vacant O site near the boundary between non-crystalline HfO2 and non-crystalline In3GaZn2O8, a-HfO2 side, 2.0 Å from interface 1, local coordination 2 Hf + 1 Zn, Fermi level at the valence band maximum of a-In3GaZn2O8, O2 molecule reference by HSE06 (remark: one site in one model; the carrier is trapped on other atoms nearby; not converged with the cell's size; not checked against measurements) => E_form(q = +1) 2.43 eV